DFT results

1. GaInN₄ScY (Pm): DFT (PBEsol) one-third of the trace of the high-frequency dielectric tensor 7.095, directionally averaged long-wavelength refractive index 2.664
2. ilmenite-type magnesium metastannate (R3̄): DFT-LDA one-third of the trace of the high-frequency dielectric tensor 3.814, directionally averaged long-wavelength refractive index 1.953, birefringence n_∥ − n_⊥ relative to the optic axis -0.093
3. Al₅As₄In₂P₃ (R3m), -0.5% biaxial strain in the (0001) plane: DFT (PBEsol) (remark: doubtful) one-third of the trace of the high-frequency dielectric tensor 9.810, directionally averaged long-wavelength refractive index 3.132
4. F₅NaORb₂Zr (I4mm): DFT (PBEsol) one-third of the trace of the high-frequency dielectric tensor 2.350, directionally averaged long-wavelength refractive index 1.533, birefringence n_∥ − n_⊥ relative to the optic axis 0.046, frequency of the lowest Γ-point optical mode (negative values denote imaginary frequencies) -29.05 cm-1
5. I₃InLi₂ (P4̄m2), at 4 GPa: DFT-LDA one-third of the trace of the high-frequency dielectric tensor 5.540, directionally averaged long-wavelength refractive index 2.354, birefringence n_∥ − n_⊥ relative to the optic axis -0.167
6. ordered Cs₁.₅Rb₀.₅LiP (Pm), -1.5% uniaxial strain along [100]: DFT (PBEsol) (remark: doubtful) one-third of the trace of the high-frequency dielectric tensor 6.468, directionally averaged long-wavelength refractive index 2.543
7. ScSb2S4Br (C2/m): DFT (PBEsol) one-third of the trace of the high-frequency dielectric tensor 10.55, directionally averaged long-wavelength refractive index 3.248
8. BeZn2CdSeTe3 (Pm): r2SCAN meta-GGA one-third of the trace of the high-frequency dielectric tensor 7.271, directionally averaged long-wavelength refractive index 2.696